DFT results

rev-vdW-DF2 predicts that the reaction RuCp2* → Ru(Cp)* + (Cp)* on Ru(0001) precovered with 10.1 O per nm² (1.59 nm² cell) (remark: this method missed its lab check on clean surfaces' barriers; DFT didn't follow the whole path; it binds differently on the clean surface; the clean surface's value is doubtful) has a transition-state energy relative to that on the clean surface, both referenced to the gas phase of 1.12 eV.
r2SCAN+rVV10 predicts that the reaction Al* + 3 CH3OH(g) → Al vacancy holding 3 H + Al(OCH3)3(g) at a top Al atom (originally bonded to 3 O) on pristine amorphous Al<sub>2</sub>O<sub>3</sub> surface (1.11 nm² cell) (remark: this method missed its lab check on which materials etch; one patch of a glass that a learned potential made) has an overall reaction energy, normalised to the number of atoms removed of -1.18 eV.
ωB97X-D3(BJ) gives gaseous Si(SiCl3)Cl2 (name: dichloro(trichlorosilyl)silicon) a Hirshfeld charge of the central Si atom of 0.19 e, a Hirshfeld charge on the trichlorosilyl ligand of -0.01 e, a stockholder (Hirshfeld) charge on each Cl atom attached solely to the central Si of -0.09 e, a Hirshfeld spin population on the central Si atom of 0.65, a Hirshfeld spin population on the trichlorosilyl ligand of 0.15 and a Hirshfeld spin population of each monatomic Cl ligand on the central Si of 0.1.
HSE predicts that P21/c-phase Hf<sub>0.5</sub>Zr<sub>0.5</sub>O<sub>2</sub> doped with silicon (6.25% of cations) and containing uncompensated oxygen vacancies (1.56% of oxygen sites) (stress-free, one quasi-random Hf15Zr15Si2O63 cell) (remark: not checked against measurements) has an average clamped static dielectric constant of 18.2, an average high-frequency dielectric constant ε<sub>∞</sub> of 4.40, an ε<sub>min</sub>^S (static, smallest principal value) of 15.5, a middle eigenvalue of the static dielectric tensor at fixed strain of 18.4 and a largest eigenvalue of the static dielectric tensor at fixed strain of 20.5.